DFT results

trigonal Mg₂SiO₄ (P3̄m1, trigonal), under biaxial strain of +1.5% in the (101̄0) plane by rigid-ion Morse (force field) => E(ε) − E(0) 3.425 meV atom⁻¹, avg. in-plane stress (+ = tension) 3.357 GPa
hexagonal SiC (P6̄m2, hexagonal), under biaxial strain of +1.2% in the (0001) plane by GFN1-xTB (tight binding) => E(ε) − E(0) 8.438 meV atom⁻¹, avg. in-plane stress (+ = tension) 6.854 GPa
wurtzite AlSb (P63mc), -3% biaxial strain in the (0001) plane by PET-OMAD-S (machine-learned potential) => E(ε) − E(0) 18.54 meV atom⁻¹, avg. in-plane stress (+ = tension) -3.625 GPa
monoclinic Ga₂AlP₃ (Cc, monoclinic), +2.25% strain along [001], no Poisson relaxation by GGA-PBEsol => E(ε) − E(0) 4.830 meV atom⁻¹, longitudinal stress in uniaxial tension (+) or compression (−) 3.495 GPa
Pb2ZrTiO6 (I4/m), +1% biaxial strain in the (110) plane by GGA-PBEsol => E(ε) − E(0) 2.513 meV atom⁻¹, avg. in-plane stress (+ = tension) 3.333 GPa
h-BN (P63/mmc), +3% uniaxial strain along [11-20], other dimensions held by rev-vdW-DF2 => E(ε) − E(0) 20.75 meV atom⁻¹, longitudinal stress in uniaxial tension (+) or compression (−) 24.43 GPa
tetragonal Li₂CdSiS₄ (I4̄, tetragonal), -3% strain along [001], no Poisson relaxation by PBE+D3(BJ) => E(ε) − E(0) 4.034 meV atom⁻¹, longitudinal stress in uniaxial tension (+) or compression (−) -1.925 GPa
orthorhombic HfZr₂SnO₈ (Amm2, orthorhombic), under biaxial strain of +1% in the (010) plane by GGA-PBE => E(ε) − E(0) 1.252 meV atom⁻¹, avg. in-plane stress (+ = tension) 1.946 GPa